Simulation summary

Cr on Ga's site in InGaZnO4 (P2/m) (Ga and Zn ordered in rows, charge 0, spin 3/2, about Cs symmetry, nucleus: O with 1 Cr at 1.90 Å, 2 Zn at 1.98 Å and 1 Ga at 2.14 Å, 1.9 Å from the atom with the most spin) was studied in r²SCAN on HSE06 geometries, where its quadrupole coupling eQVzz/h of ¹⁷O equals -2.45 MHz and its net spin on the atom (in its Voronoi cell) equals 0.033 electrons. CF4 adsorbed on Mo(110), with half a layer of O in threefold hollows (2×1) (coverage 0.89 per nm², intact) was studied in vdW-DF2 (remark: not checked against measurements), where its adsorption energy (negative if bound) equals -0.21 eV. polar orthorhombic (Pca21) Hf0.5Zr0.5O2 ((101) film at -3% biaxial strain, one quasi-random Hf16Zr16O64 cell) was studied in r²SCAN+rVV10, where its effective coordination number of Hf equals 6.7, its mean bond length of Hf equals 2.110 Å, its effective coordination number of Zr equals 6.8, its mean bond length of Zr equals 2.123 Å, its effective coordination number of O equals 3.4 and its mean bond length of O equals 2.116 Å. Within r²SCAN + transition-state theory with r²SCAN vibrations, Ni2Si (Pnma) (no deviation from stoichiometry) (remark: this method missed its lab check on diffusion in compounds; a lower path may exist) is found to have a Arrhenius activation energy at 300 °C of the net-transport (not tracer) diffusivity of Si (along a) of 2.83 eV, a log10 of the net-transport (not tracer) diffusivity of Si in cm²/s at 100 °C (along a) of -40.4, a log10 of the net-transport (not tracer) diffusivity of Si in cm²/s at 300 °C (along a) of -27.0, a log10 of the net-transport (not tracer) diffusivity of Si in cm²/s at 400 °C (along a) of -23.3, a prefactor of the net-transport (not tracer) diffusivity of Si (along a) of 0.008 cm²/s and an activation volume of the net-transport (not tracer) diffusivity of Si (along a) of 1.29 atomic volumes. Within r²SCAN+rVV10, a short-circuited Al(111)/wurtzite Al0.67Sc0.33N(0001)/Al(111) capacitor (8 cation planes thick, ordered alloy with zigzag chains of the rarer cation, fcc Al strained to fit the film, abrupt single-domain model, with 1/3 H added for each outermost cation at its top interface, at the top electrode) (remark: this method missed its lab check; an electrode reconstructed; includes any change in the interface's bonding) is found to have a change in the electron barrier on polarization switching (pointing away from the electrode minus toward it) of 0.10 eV, a change in the electron barrier on polarization switching (pointing away from the electrode minus toward it, scaled to a thick film) of 0.10 eV and an effective screening length of 0.004 Å. A Cl atom (in Cl2Si; bonded to Si; one of 2 alike) of reacted SiCl4 (split into Cl2Si (on Co) and 2 × Cl (on Co)) on bare (0001)-oriented cobalt surface (areal coverage of 1.19 per square nanometer) was studied in PBEsol ΔSCF on r²SCAN+rVV10 geometries (remark: its lab check passed, but had no case like this; other products may be lower), where its core-level Cl 2p3/2 binding energy (from the Fermi level, calibrated to one measured line) equals 198.92 eV. 4L-WS2 (AbA/CaC/AcA/CaC) (stacking written from the bottom layer up, anion sites capitalized) was studied in LDA (remark: not checked against measurements), where its valence band maximum relative to the vacuum above equals -5.306 eV and its conduction band minimum relative to the vacuum above equals -4.321 eV. CH2NH on Si-terminated TiSi(210) (b < c < a setting) was studied in detailed balance with unit sticking on optB88-vdW//rev-vdW-DF2 (remark: the same calculation in rev-vdW-DF2 missed its lab check on binding energies), where its log10 of the desorption rate constant in s⁻¹ (200 °C) equals 1.4, its log10 of the desorption rate constant in s⁻¹ (300 °C) equals 4.3 and its log10 of the desorption rate constant in s⁻¹ (400 °C) equals 6.3. Within r²SCAN+rVV10, a Cl atom (in Cl3Hf; bonded to Hf, and to La of the surface) of the adsorbed product of the step HfCl4 → HfCl3* + Cl* on bare hexagonal La2O3(0001) (coverage 0.83 per nm²) (remark: the product may have lower forms) is found to have a bond length Cl-Hf of 2.43 Å, a bond length Cl-La (to the surface) of 3.02 Å and a height above the adsorbate-free surface's top heavy atom of 2.2 Å. the gas-phase dissociative ionization e⁻ + GeHMe3 → GeHMe2⁺ + CH3 + 2 e⁻ was studied in CCSD(T)//ωB97X-D3(BJ) (remark: not checked against measurements), where its thermochemical threshold energy at 0 K equals 10.21 eV. Within r²SCAN with HSE06 band edges, a Fe substitutional on Mg in MgAl2O4 spinel (remark: this method missed its lab check) is found to have a lowest stable charge of -1 e. A H interstitial defect next to a P substitutional on Si in 4H-SiC (P63mc) (4H polytype, charge 0, on the Si site with 4 C at 1.89 to 1.90 Å, atom: C with 3 Si at 1.90 to 1.91 Å and 1 P at 1.98 Å, 2.0 Å from the defect) was studied in PBEsol ΔSCF on r²SCAN geometries (remark: such values missed their lab check), where its core-level C 1s binding-energy shift (relative to the same site in the perfect crystal) equals 0.16 eV and its core-level C 1s binding-energy shift (relative to the mean over C's sites in the perfect crystal) equals 0.18 eV. Within r²SCAN + T-matrix and Boltzmann transport, a Nb substitutional on Zn in wurtzite ZnO (P63mc) (charge state +3, free-carrier scattering neglected, directionally averaged) (remark: this method missed its lab check on dopants that give free carriers; the defect's scattering is probably a little low; the change in the bonds probably reaches beyond the atoms calculated) is found to have a lattice thermal conductivity at 300 K (1e17 defects/cm³) of 48.0 W/(m K), a lattice thermal conductivity at 300 K (1e18 defects/cm³) of 47.0 W/(m K), a lattice thermal conductivity at 300 K (1e19 defects/cm³) of 40.8 W/(m K), a lattice thermal conductivity at 300 K (1e20 defects/cm³) of 23.3 W/(m K) and a lattice thermal conductivity at 300 K (1e21 defects/cm³) of 8.56 W/(m K). monoclinic HfO2, space group P21/c, with Ca on 6.25% and Mo on 6.25% of cation sites (fully relaxed Hf28Ca2Mo2O64 supercell, one special quasi-random structure) was studied in HSE06 on r²SCAN+rVV10 geometries (remark: not checked against measurements), where its highest filled level relative to the polar Pca21 phase's (aligned at the anions) equals 0.01 eV and its lowest empty level relative to the polar Pca21 phase's (aligned at the anions) equals -0.12 eV. The reaction O-H* + HfCp(NMe2)3 → O-Hf(C5H5)(NMe2)2* + HNMe2 (HfCp(NMe2)3 = (cyclopentadienyl)tris(dimethylamido)hafnium) at a full inhibitor layer of pivalic acid (bound by tBuCOOH + OH* → C5H9O2* + H2O; 2.8 per nm²) on a-SiO2 with an OH site density of 4.1 sites/nm² (1.45 nm² supercell) was studied in rev-vdW-DF2//r²SCAN+rVV10 (remark: not checked against measurements; a spectator ligand has slipped on or left its metal; one patch of a glass that a learned potential made; the slab has a lower form), where its transition-state energy (relative to the separated reactants) equals 0.69 eV, its activation barrier (from the adsorbed state) equals 1.52 eV, its shift of the transition-state energy by the inhibitor (inhibited less uninhibited surface, each at its best site) equals 2.15 eV, its reaction energy (from the separated reactants to the adsorbed products) equals 0.56 eV and its reaction energy (from the separated reactants to the separated products) equals 0.20 eV. An O atom (neighbours Zn at 1.99 Å (which has 4 O), In at 2.07 Å (5 O), In at 2.09 Å (5 O)) in amorphous In-Ga-Zn oxide (In:Ga:Zn = 3:1:1) (defect-free, quenched sample 2, 1 eV broadening, energy scale calibrated to ZnO's measured peak) was studied in LAK with a full core hole on r²SCAN geometries (remark: not checked against measurements; a learned potential made the glass), where its peak cross-section of the O K-edge absorption (1st of 4 peaks) equals 0.81 Mb, its peak cross-section of the O K-edge absorption (2nd of 4 peaks) equals 0.72 Mb, its peak cross-section of the O K-edge absorption (3rd of 4 peaks) equals 0.73 Mb and its peak cross-section of the O K-edge absorption (4th of 4 peaks) equals 0.60 Mb.